Computed values

tetragonal YPaN$_{2}$Te [I4mm] was studied in r2SCAN, where its average atomic basin volume of yttrium from Bader analysis equals 14.4 Å3, its average atomic basin volume of protactinium from Bader analysis equals 18.7 Å3, its average atomic basin volume of nitrogen from Bader analysis equals 13.3 Å3 and its average atomic basin volume of tellurium from Bader analysis equals 39.3 Å3. La2FeSnO6 [R-3, no. 148] was studied in HSE06, where its calculated lowest direct bandgap equals 3.12 eV and its bandgap calculated with spin–orbit coupling (SOC) equals 3.02 eV. Within r2SCAN, Zr4CrBi2 [I4/mcm] is found to have an electron occupation of the 6p subshell per bismuth atom of 3.7 and a barycentre of the filled part of the Bi 6p band referenced to the Fermi energy of -2.45 eV. Within HSE06, orthorhombic Sr$_{2}$Pt$_{8}$Ge [Amm2] is found to have a calculated bandgap of 0.00 eV. Within r2SCAN+rVV10, trigonal AgCdScBr$_{6}$ [P$\bar{3}$1c] is found to have a calculated bandgap of 2.72 eV. orthorhombic Pa$_{2}$Se$_{4}$Cl [Ima2] was studied in r2SCAN+rVV10, where its density of states at the Fermi level equals 0.25 per eV per atom. monoclinic Na$_{3}$In$_{2}$GaO$_{6}$ [C2/m] was studied in r2SCAN, where its electron occupation of the 4p subshell per gallium atom equals 0.8, its centroid of the occupied Ga 4p PDOS (E$_{VBM}$ = 0) equals -2.79 eV, its electron occupation of the 2p subshell per oxygen atom equals 5.1 and its centroid of the occupied O 2p PDOS (E$_{VBM}$ = 0) equals -1.58 eV. orthorhombic barium titanium sulfide [Cmc2$_{1}$] was studied in r2SCAN, where its electron occupation of the 5p subshell per barium atom equals 6.0, its centroid of the occupied Ba 5p PDOS (E$_{VBM}$ = 0) equals -12.88 eV, its electron occupation of the 3d subshell per titanium atom equals 2.7, its electron occupation of the 3p subshell per sulfur atom equals 4.9 and its centroid of the occupied S 3p PDOS (E$_{VBM}$ = 0) equals -2.51 eV. Within r2SCAN, C14 Laves phase CsNa$_{2}$ is found to have an E$_{f}$ of 0.00 eV atom⁻¹. monoclinic C$_{4}$H$_{4}$N$_{6}$S$_{2}$ [C2/c] was studied in r2SCAN+rVV10, where its hole mass parallel to the c-axis equals 7.4 m_0 and its hole mass along the b-axis equals 14 m_0. tetragonal Y$_{2}$ScTe$_{2}$ [P4/mbm] was studied in r2SCAN+rVV10, where its electron occupation of the 5p subshell per tellurium atom equals 4.4 and its barycentre of the filled part of the Te 5p band referenced to the Fermi energy equals -4.60 eV. C26H18N8O6 [P-1] was studied in r2SCAN+rVV10, where its effective mass m$_{n}$* for electrons 17° away from [11$\bar{1}$] equals 3.7 m_0, its effective mass m$_{n}$* for electrons 10° away from [111] equals 14 m_0 and its effective mass m$_{n}$* for electrons 9° away from [1$\bar{1}$0] equals 20 m_0.